Computed values

We ran LAK on r2SCAN geometries on a Ga atom (bonded to 4 O; 3.20 Å from the defect) at an O vacancy holding one H (charge +1; as H on metal; the missing O was bonded to 2 Ga and 1 Zn; nearest metals Ga at 1.9 Å, Zn at 2.7 Å, Ga at 3.1 Å, Zn at 3.2 Å and Ga at 3.3 Å) in a-InGaZnO<sub>4</sub> (low density, 5.24 g/cc) (remark: such values missed their lab check; a learned potential made the glass) and found that its C_Q (e²qQ/h) of ⁷¹Ga is -18.3 MHz.